Crystal	Case	Functional	Remark	Result
interstitial indium near the interface between amorphous SiO₂ and amorphous InGaZnO₄ in model 2	d = 0.6 Å from interface 1 into a-SiO₂, bonding: 6 O (q = +3), 6 O (q = +1)	HSE06	one site in one model; shallow levels aren't counted; includes a wider rearrangement of the stack	q(E_F = E_VBM), a-InGaZnO₄ 3 e; equilibrium charge state at E_F = E_C in a-InGaZnO₄ 1 e
vacancy-compensated Ba-doped Pca2₁ Hf₀.₅Zr₀.₅O₂, Ba on 3.12% of cation sites and vacancies on 1.56% of O sites	(001)-oriented film at +2% epitaxial strain, biaxial, one Zr₁₆Hf₁₅BaO₆₃ special quasirandom structure, uniform switching through the Pbcm phase, oxygen ions passing through the cation planes	r2SCAN	not checked against measurements	polarization reversal barrier 168.4 meV per formula unit; total energy change on polarization reversal with the dopant configuration frozen 1.2 meV per formula unit; c-axis spontaneous polarization, half the polarization change on switching 70.1 μC cm⁻²
gaseous Pt(MeCp)(CH3)F2	-	ωB97X-D3(BJ)	-	μ_tot 7.55 D
gaseous hfac	name: the neutral radical of the hexafluoroacetylacetonato ligand	G0W0@ωB97X-D3(BJ)//ωB97X-D3(BJ)	not checked against measurements	electron binding energy of occupied level 7, numbered downward from the highest with degenerate levels taken together 15.6 eV; electron binding energy of occupied level 8, numbered downward from the highest with degenerate levels taken together 15.7 eV; electron binding energy of occupied level 9, numbered downward from the highest with degenerate levels taken together 15.8 eV; electron binding energy of occupied level 10, numbered downward from the highest with degenerate levels taken together 16.2 eV; electron binding energy of occupied level 11, numbered downward from the highest with degenerate levels taken together 16.6 eV; electron binding energy of occupied level 12, numbered downward from the highest with degenerate levels taken together 16.6 eV